Formula	Case	Method	Remark	Result
h-BN on monolayer MoS2	model's 26 Mo atoms bonded to six S in the monolayer MoS2 in a stack	PBEsol on HSE06+D3(BJ) geometries	atoms' shifts narrowly missed their lab check; one small model of the interface	mean initial-state Mo 3d binding-energy shift (relative to the mean line inside the monolayer MoS2) 0.00 eV; lowest initial-state Mo 3d binding-energy shift (relative to the mean line inside the monolayer MoS2) -0.01 eV; highest initial-state Mo 3d binding-energy shift (relative to the mean line inside the monolayer MoS2) 0.01 eV
amorphous Al₂O₃ film between (110)-oriented molybdenum electrodes	model's 2 Mo atoms bonded to nine Mo, one Al and one O in the electrode in a stack	PBEsol on r2SCAN geometries	atoms' shifts narrowly missed their lab check; one small model of the interface; the stack has a lower, rebuilt form	average initial-state shift of the molybdenum 3d binding energy with respect to its mean value inside the electrode 0.11 eV; lowest Mo 3d binding energy shift without final-state screening, with zero at the mean line in the electrode interior 0.05 eV; maximum initial-state Mo 3d core-level shift relative to the mean line inside the electrode 0.18 eV